Computed values

1. tetragonal Ag4Cu4Ru (space group I4/mmm, tetragonal): DFT (PBEsol) volume 14.0 Å³ per atom
2. tetragonal Al4CoGd2Si2 (space group I4/mmm, tetragonal): PET-OMat-S (machine-learned potential) elastic constant C44 53.92 GPa, Poisson's ratio (Hill average) 0.213, longitudinal speed of sound in a polycrystal 5.663 km/s, transverse speed of sound in a polycrystal 3.420 km/s, elastic Debye temperature 427.0 K
3. orthorhombic Ba2HgSbBi (space group Cmc2_1, orthorhombic), biaxially strained by +0.75% in the (001) plane: SevenNet-l3i5 (machine-learned potential) energy relative to the unstrained cell 0.521 meV/atom, mean in-plane stress, positive in tension 0.272 GPa
4. tetragonal Ga2CuPdCa (space group I-4m2, tetragonal): DFT (PBEsol) volume 18.1 Å³ per atom
5. Mg3La3Pt2Zn (space group P-62m): r2SCAN meta-GGA energy of formation -0.75 eV per atom
6. monoclinic Al5IrTa2 (space group C2/m, monoclinic), [010] axis strained uniaxially by +3.6%: HSE06 hybrid DFT calculated band gap 0.00 eV
7. tetragonal HgZr4Hf (space group P4/mmm, tetragonal): rMS-RPBEl energy of formation -0.11 eV per atom
8. orthorhombic NiCoBa2N2 (space group Pmmm, orthorhombic): HSE06 hybrid DFT density of states within about 0.4 eV of the Fermi level 0.160 states/eV per atom, spin polarisation near the Fermi level 4.05 %, largest spin moment on one atom 1.783 μB
9. trigonal Sn4MoS8Se2 (space group P3m1, trigonal): rev-vdW-DF2 volume 22.5 Å³ per atom
10. orthorhombic Ru5Mo (space group Cmmm, orthorhombic), at 1.5 GPa: r2SCAN meta-GGA density of states within about 0.2 eV of the Fermi level 1.062 states/eV per atom
11. monoclinic dysprosium pyrosilicate (space group C2/m, monoclinic): SevenNet-l3i5+D3(BJ) (machine-learned potential) bulk modulus 144 GPa
12. cubic Cd3Cr (space group Pm-3m, cubic): MS0 (remark: not the ground state) volume 19.4 Å³ per atom